DFT results

formula  symmetry  case  functional  remark  result
Pb4 S4 Se1 Sn1 (010)  Imm2  8.9 Å film  HISS+SOC  -  E_vac − E_VBM 4.76 eV
Cs4 O4 Rh1 (010)  C2/m  9.9 Å film  PBEsol  -  magnetic moment per atom 0.33 μ_B/atom
Al2 Sr1 Zn2 (100)  I4/mmm  4.2 Å film  r2SCAN  -  work function 3.37 eV
Cu2 Mn1 Pt1  P4/mmm  Zn incorporated on the Pt sublattice, 1 in 8  PBEsol  -  density of states N(E) averaged over approximately EF ± 0.4 eV 0.514 states/eV per atom; spin polarization near EF -46.78 %; cell spin magnetic moment 35.2 μ_B; largest atomic spin magnetic moment 3.818 μ_B
Ag2 Al2 Ba1 (100)  I4/mmm  6.7 Å film  PBEsol  -  specific surface energy 0.82 J/m2
KCu4S3  P4/mmm  -  PBEsol  -  density of states N(E) averaged over approximately EF ± 0.4 eV 0.488 states/eV per atom
half-Heusler NbIrGe  F-43m  neutral missing Ge atom, 48-atom cell  r2SCAN  -  average outward relaxation of the first-neighbor shell around the defect 0.008 Å; greatest distance moved by any host atom 0.048 Å
Sc4AsS3  I4/mmm  (100) surface, 10.4 Å film  PBEsol  -  work function 3.15 eV
Co2 Cu1 Sn4 (10-11)  R-3m  10.5 Å film  PBEsol  -  density of states N(E) averaged over approximately EF ± 0.2 eV 0.840 states/eV per atom
As2 Ga3 In3 Sb4  P3m1  Cd incorporated on the In sublattice (site 1 of 3), 1 in 9  PBEsol  -  ΔE_sub 0.34 eV
K4HClBr2  P2/m  neutral Cu interstitial, 32-atom cell  PBE0  -  calculated width of the largest electronic gap close to EF 2.639 eV; calculated energy separation between the highest filled and lowest empty states 2.639 eV; cell spin magnetic moment 1 μ_B; largest atomic spin magnetic moment 0.221 μ_B
Au1 In1 Ni4  F-43m  neutral missing Ni atom, 24-atom cell, from the pure elements  HSE06  doubtful: it includes the strain energy of another functional's geometry  formation enthalpy -4.43 eV
O6 Ta1 Ti2 (001)  P4_2/mnm  17.9 Å film  BLYP  doubtful: it includes the strain energy of another functional's geometry  specific surface energy 0.91 J/m2
Br3 In1 Mg1 (010)  Pnma  7.8 Å film  AM05  -  E_vac − E_VBM 6.05 eV
Al1 Cu3 Te4  I-42m  -  r²SCAN-L  -  density of states N(E) averaged over approximately EF ± 0.4 eV 0.589 states/eV per atom
CsScTl2Cl6  R3  Ba substituting for Cs, 1 in 4  PBEsol  -  cell length a 7.646 Å; unit-cell parameter c 19.33 Å; doped-site bond distance d_avg, averaged over the 6 nearest neighbours 3.066 Å; atomic volume change ΔΩ/Ω0 -2.760 %
Sc5 Si3  I4/mcm  -  r²SCAN+rVV10  -  density of states N(E) averaged over approximately EF ± 0.4 eV 0.897 states/eV per atom
Mg1 Pb3 S2 Se2  R3m  -  PBEsol  doubtful: the gap is so narrow that the bands may be inverted  directionally averaged hole effective mass (harmonic mean) 0.154 m_e
Cd4 Hg1 Se1 Te4  Cm  neutral missing Te atom (next to 4 Cd), 30-atom cell, from the pure elements  PBEsol  -  formation enthalpy 2.49 eV
Mo1 P3 Ta1 W1  R3  Hf incorporated on the W sublattice, 1 in 4  PBEsol  -  ΔE_sub -1.46 eV
CaRu6P4  P-6m2  S substituting for P (9-fold site), 1 in 12  MACE-MPA-0 (machine-learned potential)  -  ΔE_sub 1.52 eV
Ni1 Ru1 Sc2 (110)  P4/mmm  13.5 Å film  PBEsol  -  specific surface energy 1.93 J/m2
F4 K1 Mo1 Na1 O2  P4/nmm  -  r2SCAN  -  calculated lowest direct band-gap energy E_dir 1.976 eV
As1 In6 P5  C2  -  PBEsol  -  ΔHf -0.20 eV/atom
CaCu2As2  P-3m1  -  PET-OMAD-S (machine-learned potential)  doubtful: the cell is unstable against strain in DFT  shear modulus (VRH average) 25.02 GPa; polycrystalline Young's modulus (Hill) 67.27 GPa; elastic tensor component C11 108.5 GPa; elastic tensor component C12 51.84 GPa; elastic tensor component C13 57.23 GPa; elastic tensor component C33 98.58 GPa
Br2 Cl2 Cs1 H2 Rb1  C2  -  PBEsol  -  electron effective mass 0.38 m_e
Hf1 Ir2 Mn1  Pmmm  neutral missing Ir atom (site 2 of 2), 32-atom cell, from the pure elements  r2SCAN  -  formation enthalpy 2.50 eV
I2 Zr1  -  S incorporated on the I sublattice (site 1 of 2) in a sheet, 1 in 24  r2SCAN  doubtful  E_vac − E_VBM 4.19 eV
Br6 Na1 Rb2 Sc1  I4/m  I incorporated on the Br sublattice (2-fold site), 1 in 30  PET-OMat-S (machine-learned potential)  -  ΔE_sub 0.69 eV
Br3 Tc1  Pmmn  -  HSE12s  -  density of states N(E) averaged over approximately EF ± 0.4 eV 0.458 states/eV per atom
B2 YIn  Pm-3m  -  BEEF-vdW  -  density of states N(E) averaged over approximately EF ± 0.4 eV 0.615 states/eV per atom
CsCuAs  C2/m  (010) surface, 6.2 Å film  r²SCAN+SOC  doubtful: it includes the strain energy of another functional's geometry  specific surface energy 0.49 J/m2